DFT results

crystal & space group & case & method & remark & result \\
\hline
Ti3S4Se2 & P3m1 & - & r²SCAN & - & DOS within ~0.2 eV of EF 0.174 states/eV per atom \\
NiZnGa & P42/mmc & - & SevenNet-0 (machine-learned potential) & - & incompressibility 111 GPa \\
monoclinic AuAsTe4 & #12 & - & GGA-PBEsol & - & ΔEf -0.03 eV/atom \\
HfIr3 & Pm-3m & - & DFT-LDA & - & calculated energy gap 0.00 eV \\
hexagonal Zr-Pt-Li-Zn compound Zr3Pt2LiZn3 & #189 & - & PET-OMAD-S (machine-learned potential) & - & modulus of rigidity (Hill average) 50.86 GPa; Young's modulus (Voigt–Reuss–Hill average) 133.1 GPa; c11 171.0 GPa; c12 86.72 GPa; c13 93.20 GPa; c33 154.0 GPa \\
trigonal Pd-Au-Ag-In compound PdAu2AgIn & #156 & - & GGA-PBEsol & - & volume per atom 19.0 Å^3/atom \\
Cs2Ga2BrCl5 & P1 & +2% biaxial strain in the (001) plane, other dimensions held & GGA-PBEsol & - & minimum optical phonon frequency ω_min at the Γ point (imaginary modes negative) 26.43 cm⁻¹; average high-frequency dielectric constant 2.735; directionally averaged long-wavelength refractive index 1.654 \\
hexagonal Ni-In-Sn compound Ni3In2Sn & #191 & - & AM05 & - & DOS within ~0.2 eV of EF 0.553 states/eV per atom \\
monoclinic ordered La2GaSn1.5Ge1.5 & #5 & - & r²SCAN & - & volume per atom 26.3 Å^3/atom \\
RuN2 & Pnnm & +3% uniaxial strain along [001] & HSE12s & - & calculated energy gap 0.00 eV \\
Hg3Se2Te & Imm2 & - & PET-MAD-S 1.6 (machine-learned potential) & without LO-TO splitting & highest phonon wavenumber at q = 0 (without LO–TO splitting) 167 cm⁻¹ \\
monoclinic ordered AlSCl0.5Br0.5 & #8 & biaxial ε∥ = -1.2%, (010) plane & rVV10 & without LO-TO splitting & highest phonon wavenumber at q = 0 (without LO–TO splitting) 531 cm⁻¹ \\